With binary-encounter-Bethe (BEB) theory on G0W0 levels//ωB97X-D3(BJ), we obtain for gaseous c-C3H6 (name: cyclopropane) (remark: not checked against measurements) an incident electron energy at maximum ionization cross section of 73 eV. Calculations on gaseous Al(O)Me (name: methyloxoaluminium) with binary-encounter-Bethe (BEB) theory on G0W0 levels//ωB97X-D3(BJ) (remark: not checked against measurements) yield an incident electron energy at maximum ionization cross section of 72 eV.